crystal & space group & method & principal component of the electric field gradient at the tantalum site [×10²¹ V/m²] & EFG asymmetry parameter η at the Ta site & Ta quadrupolar coupling magnitude [MHz] & highest zero-field quadrupole resonance frequency of the Ta nuclei [MHz] & principal component of the electric field gradient at the vanadium site [×10²¹ V/m²] & EFG asymmetry parameter η at the V site \\
\hline
TaV$_2$Mn$_3$ & P4/mmm, #123 & r²SCAN & -1.39 & 0.00 & 107 & 22.9 & 0.60 & 0.00 \\